monoclinic HfO2 (P21/c), vacancy of O next to interstitial H, charge +1, on the O site with 3 Hf at 2.04 to 2.14 Å, atom: O with 4 Hf at 2.13 to 2.30 Å, 2.4 Å from the defect; PBEsol ΔSCF on r²SCAN geometries (remark: such values missed their lab check; the H fills the vacancy); O 1s binding energy shift with respect to the corresponding site in the pristine bulk 0.43 eV; O 1s core-level shift with respect to the site-averaged pristine bulk value 0.66 eV
Rh₃W (P6₃/mmc), r2SCAN-optimized geometry; PBEsol + Boltzmann transport with a constant mean free path (remark: the same calculation in r2SCAN missed its lab check); ordinary Hall effect (OHE) coefficient in a weak a-axis magnetic field at 295 K (negative for electrons) 0.489 ×10⁻¹⁰ m³/C; ordinary Hall coefficient R0 in the low-field limit (T = 295 K, H ∥ c, negative for electrons) 2.22 ×10⁻¹⁰ m³/C; direction-averaged ordinary low-field Hall coefficient RH at 295 K (negative for electrons) 1.07 ×10⁻¹⁰ m³/C
hydroxylated α-Al₂O₃(0001) surface with 15.3 bridging OH groups per nm², Ge atom (bonded to 4 F, and to O of the surface) of intact adsorbed GeF4, areal coverage of 0.73 per square nanometer; r²SCAN+rVV10; length of the shortest germanium–fluorine bond 1.74 angstrom; longest Ge-F bond distance 1.79 angstrom; bond length between adsorbate Ge and surface O 1.83 angstrom; vertical offset Δz from the highest non-H atom of the pre-adsorption surface 2.0 angstrom
amorphous Si₃N₄, surface groups: 4.3 NH₂/nm² + 4.3 NH/nm², Mo(CO)6 adsorbed on a full inhibitor layer of pivalic acid (bound by tBuCOOH + NH2* → C5H9O2* + NH3; 3.4 per nm²), less one molecule per cell,, in-plane cell area 1.16 nm², pressure of the gas 10 Pa; transition-state theory on ωB97M-V//r²SCAN+rVV10 (remark: not checked against measurements; one patch of a glass that a learned potential made; the slab has a lower form; with estimated vibrations); base-10 logarithm of the equilibrium fractional coverage of the intact adsorbate at 250 °C, without reactions -7.0
interstitial N at the Σ3 (112)[1-10] symmetric tilt grain boundary in L12 Al3Sc, energetically preferred site, 1.64 nm² of boundary area per solute atom; r2SCAN; shortest N-Al distance from the solute 1.95 angstrom; shortest N-Sc distance from the solute 2.16 angstrom; N solute Voronoi volume 9.6 Å^3
amorphous Ga-Zn oxide (Ga:Zn = 5:1), O atom (bonded to 3 Ga at 1.85 to 1.99 Å) (the lower in coupling of 2 such), defect-free, quenched sample 1; r²SCAN with semicore states (remark: such values missed their lab check; a learned potential made the glass); ¹⁷O quadrupolar coupling constant C_Q 5.60 MHz
a-InGaZnO₄ obtained at a quenching rate of 270 K ps⁻¹, Ga atom (neighbours O at 1.88, 1.88, 1.97 and 2.02 Å; H at 1.79 Å; nearest metal Zn at 2.94 Å; 1.53 Å from the defect) at an O vacancy holding one H (charge +1; as H on metal; the missing O was bonded to 2 In and 1 Ga; nearest metals Ga at 1.5 Å, In at 2.2 Å, In at 2.7 Å, Ga at 3.5 Å and Ga at 3.6 Å); LAK ΔSCF on r²SCAN geometries (remark: not checked against measurements; a learned potential made the glass; without the cell's charged background, about 0.2 eV higher per unit of positive charge); Ga 2p XPS binding energy shift vs. the mean over Ga atoms in the defect-free film 0.31 eV
elementary step Si₂H₆_ad → 2 SiH₃_ad on Mo(110) with a F precoverage of 7.1 × 10¹⁴ atoms/cm², 1.12 nm² surface supercell; r²SCAN+rVV10//rev-vdW-DF2 (remark: the same calculation in rev-vdW-DF2 missed its lab check on clean surfaces' barriers; the layer rearranges into a higher form than its reference, and a lower one may exist; an adsorbed state may be short-lived; further bonds break past the saddle); reverse barrier referenced to the products adsorbed separately 1.67 eV
gaseous PH2(OEt), name: ethoxyphosphine; ωB97X-D3(BJ); ZPE correction 2.430 eV
extra H atom at an interstitial site near the amorphous SiO₂/amorphous InGaZnO₄ interface, 1.5 Å deep in the amorphous SiO₂ measured from interface #1, number of bonds: 1 to O for charge +1 e, 1 to In and 1 to Zn for charge -1 e; HSE06 (remark: one site in one model); spin-only total magnetic moment of the supercell, charge state +1 0.00 μ_B; shortest bond length of the H atom, to O, charge state +1 0.983 angstrom; IAO charge of the H atom, charge state +1 0.40 e
gaseous GeEt2, name: diethylgermanium; binary-encounter-Bethe (BEB) theory on Hartree-Fock orbitals with an ωB97M-V threshold (remark: not checked against measurements); electron-impact ionization rate constant (Maxwellian EEDF, Te = 2 eV) 7.9e-16 m³/s; electron-impact ionization rate constant (Maxwellian EEDF, Te = 3 eV) 4.8e-15 m³/s; electron-impact ionization rate constant (Maxwellian EEDF, Te = 5 eV) 2.5e-14 m³/s; electron-impact ionization rate constant (Maxwellian EEDF, Te = 10 eV) 1.2e-13 m³/s
bare Ru(0001), (1,3-cyclohexadiene)(p-cymene)ruthenium adsorbed on a full inhibitor layer of (dimethylamino)trimethylsilane (bound by SiMe3(NMe2) → SiC5H14N* + ½ H2; 1.9 per nm²), less one molecule per cell,, 1.57 nm² cell; transition-state theory on optB88-vdW//r²SCAN+rVV10 (remark: not checked against measurements; with estimated vibrations); Ea(molecular desorption, 250 °C) in the Arrhenius rate law 1.96 eV; decadic logarithm of the molecular desorption rate constant in s⁻¹ at 150 °C -3.7; decadic logarithm of the molecular desorption rate constant in s⁻¹ at 250 °C 0.8; decadic logarithm of the molecular desorption rate constant in s⁻¹ at 350 °C 3.9
Zn-Ta co-doped h-BN-like AlN (33.3% Zn, 16.7% Ta of cation sites), constrained to be planar, no applied stress, one SQS realization with cell contents Al₂₄Zn₁₆Ta₈N₄₈; r²SCAN+rVV10 (remark: the same calculation in HSE06 missed its lab check); calculated band gap (counting any defect levels) 1.47 eV
α-cristobalite SiO2(101) with 4.9 single silanols per nm², band of the C-C stretch of CH2 bonded to C and Si (mixed with the C-C stretch of CH3 bonded to C; skeletal bend at Si bonded to C and three O; the higher in wavenumber of 2 such; one mode per cell) at the reacting site after the step O-H* + Si(nPr)(OMe)3 → O-Si(nPr)(OMe)2* + MeOH, 1.6 nm² cell; PBEsol (remark: not checked against measurements; the product may have lower forms; rough, from few k-points); IIR per cell (in-plane, x + y) 13 km/mol
gas-phase dissociation GeHEt⁻ → GeEt⁻ + H; ωB97M-V//ωB97X-D3(BJ) (remark: not checked against measurements); ΔE of dissociation at 0 K 2.89 eV
wurtzite AlN with Mg on 8.33% of the cation sites and Hf on 8.33% of the cation sites, (0001) film at -2% biaxial strain, one quasi-random Al40Mg4Hf4N48 cell; r²SCAN+rVV10; crystal volume per cation-sublattice site 21.21 Å^3; lattice parameter ratio c/a 1.632; average internal structural parameter u 0.3795; half the trace of the in-plane stress tensor (tensile positive) -8.9 GPa
bare W(110) versus amorphous Si₃N₄ with surface densities of 4.3 nm⁻² NH₂ and 4.3 nm⁻² NH, initial uptake of TaCl5 after the inhibitor (dimethylamino)trimethylsilane (100 Pa; a layer with a one-molecule gap in each cell wherever it stays), under 10 Pa of precursor; transition-state theory on rev-vdW-DF2//r²SCAN+rVV10 (no better than guessing on published processes) (remark: this method missed its lab check on sticking probabilities; first steps on ideal surfaces, not a film's selectivity; one patch of a glass that a learned potential made; the slab has a lower form; this approach missed its lab check on selectivity; uptake on W(110) may be too high); log10 uptake rate on W(110) minus log10 uptake rate on Si₃N₄ at 250 °C 0.0; log10 uptake rate on W(110) minus log10 uptake rate on Si₃N₄ at 400 °C 0.0; log10 uptake rate on W(110) minus log10 uptake rate on Si₃N₄ at 550 °C 0.4
amorphous In-Ga-O with In:Ga = 1:5, O atom (of those within 4 Å) whose 1s level changes most at an O vacancy holding one H (charge -1; with two electrons trapped on metals); r2SCAN (remark: such values missed their lab check; a learned potential made the glass; some sites include a lasting rearrangement of the glass; most sites are probably less stable than at charge +1); absolute value of C_Q(¹⁷O), averaged over 6 sites 4.45 MHz; lower end of the range of ¹⁷O C_Q magnitudes across 6 sites 3.27 MHz; upper end of the range of ¹⁷O C_Q magnitudes across 6 sites 6.03 MHz; standard deviation (1σ) of the magnitude of the ¹⁷O quadrupolar coupling constant C_Q over 6 sites 1.25 MHz
adsorbed CF₃ on unpassivated Si(100) with a p(2×2) buckled-dimer reconstruction, coverage 0.85 per nm², reacted: split into CF2 (on Si) and F (on Si), 1 C-F bond opened; rev-vdW-DF2//r²SCAN+rVV10 (remark: the same calculation in r2SCAN+rVV10 missed its lab check; other products may be lower); E_ads for reactive adsorption from the gas phase (negative if exothermic) -3.91 eV
the reaction SiH2* → SiH* + H* on Si-terminated ZrSi2(021) (axes c < a < b); optB88-vdW//rev-vdW-DF2 (remark: not checked against measurements); surface reaction energy ΔE, each adsorbate in its own cell -0.46 eV
amorphous InGaZnO_x (In/Ga/Zn molar ratio 5/1/3), O atom (bonded to 3 In; 2.22 Å from the defect) at an O vacancy (charge +2; the missing O was bonded to 4 In; nearest metals In at 2.2 Å, In at 2.4 Å, In at 2.4 Å, In at 2.4 Å and Zn at 3.6 Å); LAK on r²SCAN geometries (remark: such values missed their lab check; a learned potential made the glass); ¹⁷O quadrupolar coupling constant C_Q 5.38 MHz
Mo native oxide, modeled as a-MoO₃ with 4.1 OH/nm², reaction [C2H3O2]* + HfCl4 → Cl* + [C2H3O2]HfCl3* at a full inhibitor layer of acetic acid (bound by AcOH + OH* → C2H3O2* + H2O; 4.1 per nm²), in-plane cell area 1.46 nm², pressure of the gas 10 Pa; transition-state theory on ωB97M-V//r²SCAN+rVV10 (remark: not checked against measurements; a lower path may exist; a structure isn't fully relaxed; a surface atom is drawn up, over an unknown barrier; from a constrained structure, not a true saddle; in the adsorbed product the ligand only bridges to the surface; one patch of a glass that a learned potential made; other bonds change too; the product can fall back, so it assumes a further step that takes 1 s; the reference layer relaxed to a lower form; with estimated vibrations); base-10 logarithm of the per-site net rate in s⁻¹ at 150 °C, assuming no competing reactions -3.6; base-10 logarithm of the per-site net rate in s⁻¹ at 250 °C, assuming no competing reactions -4.1; base-10 logarithm of the per-site net rate in s⁻¹ at 350 °C, assuming no competing reactions -5.7
C54-Si₂Ti, V_Ti center; r2SCAN (remark: not checked against measurements); lowest eigenvalue of the elastic dipole tensor (positive for lattice expansion) -5.5 eV; P2, elastic dipole tensor eigenvalue with P1 ≤ P2 ≤ P3 (positive for expansion) -1.8 eV; largest principal value of the elastic dipole tensor (positive for lattice expansion) -1.7 eV
dissociation of adsorbed Ta(NH₂)Cl₃ to adsorbed TaCl₃ and NH₂ on N-terminated ε-TaN(10-11); RPBE//rev-vdW-DF2 (remark: this method puts whole depositions too far uphill); surface reaction energy ΔE, each adsorbate in its own cell -0.55 eV